First-principles data

Calculations on holes in Ba2La2O5 in Pnma with HSE06 with spin–orbit coupling yield a maximum power factor divided by relaxation time at 300 K of 27 ×10¹⁰ W/(m K² s), a maximum power factor divided by relaxation time at 600 K of 44 ×10¹⁰ W/(m K² s) and a maximum power factor divided by relaxation time at 900 K of 51 ×10¹⁰ W/(m K² s).

Calculations on rhombohedral SrSn₄Se₈ in R-3m, rhombohedral with r²SCAN+rVV10 yield an rms vibrational amplitude of strontium along a single axis at T = 0 K of 0.050 Å, an rms vibrational amplitude of tin along a single axis at T = 0 K of 0.042 Å and an rms vibrational amplitude of selenium along a single axis at T = 0 K of 0.048 Å.

Calculations on cubic Ag₃TaSe₄ in P-43m, cubic with r²SCAN+rVV10 yield a gravimetric heat capacity at constant volume (298 K) of 0.233 J/g·K.

Calculations on the In 3d5/2 core level of thortveitite-type In2Ge2O7 in C2/m with HSE06 yield a binding energy with respect to the top of the valence band of 439.26 eV.

Calculations on RbGa3(SeO3)2F6 in P63mc (at 300 K) with r2SCAN yield a third- to second-order force ratio F_3/F_2 in percent at classical thermal displacements of 16, a percent 4-phonon contribution to τ⁻¹ of heat-carrying phonons of 22 and a percent of lattice heat conduction due to interband phonon tunneling of 27.

With r2SCAN, we obtain for Bi4MnS7 in C2/m (remark: without LO-TO splitting) a highest phonon wavenumber at q = 0 (without LO–TO splitting) of 296 cm^-1.

Calculations on 10H-ZnS (absolute temperature 300 K) with r2SCAN yield a κ_lat (a axis) of 30 W/m·K, a κ_ph ∥ b of 30 W/m·K and a κ_L along c of 23 W/m·K. As measured, ZnS (phase not stated) has a thermal conductivity of 0.27 W/(cm K) (300 K, pulse method). As measured, ZnS (wurtzite, P63mc) has a thermal conductivity of 27 W/(m K) (in the basal plane).

Calculations on negative charge carriers (e⁻) in orthorhombic BaIn₂ in Imma, orthorhombic with HSE06 with spin–orbit coupling yield a maximum power factor divided by relaxation time at 300 K of 0.11 ×10¹⁰ W/(m K² s), a maximum power factor divided by relaxation time at 600 K of 0.89 ×10¹⁰ W/(m K² s) and a maximum power factor divided by relaxation time at 900 K of 3.1 ×10¹⁰ W/(m K² s).

With r2SCAN, we obtain for monoclinic WO₂(TeO₃) in Cc, monoclinic (remark: signs depend on the cell's orientation) a piezoelectric strain tensor component d11 of 71.0 pC/N, a piezoelectric strain tensor component d12 of -6.4 pC/N, a piezoelectric strain tensor component d13 of -17.9 pC/N, a piezoelectric strain tensor component d15 of 71.9 pC/N, a piezoelectric strain tensor component d24 of 6.1 pC/N and a piezoelectric strain tensor component d26 of 20.2 pC/N.

Calculations on tetragonal PrCdSbO in P4/nmm, tetragonal with r2SCAN (remark: 4f levels left out) yield a distance to the convex hull of 0.0 meV/atom, a density of 7.10 g/cm^3 and a ΔE_f with SOC of -1.794 eV/atom.

With r2SCAN, we obtain for Zn2GeAs4 in Pnma an rms vibrational amplitude of zinc along a single axis at T = 298 K of 0.113 Å, an rms vibrational amplitude of germanium along a single axis at T = 298 K of 0.091 Å and an rms vibrational amplitude of arsenic along a single axis at T = 298 K of 0.093 Å.

With r2SCAN, we obtain for rhombohedral Ba₇Ir(BO₃)₆ in R-3, rhombohedral an average on-site harmonic force constant for barium of 106 N/m, an average on-site harmonic force constant for iridium of 580 N/m, an average on-site harmonic force constant for boron of 586 N/m and an average on-site harmonic force constant for oxygen of 288 N/m.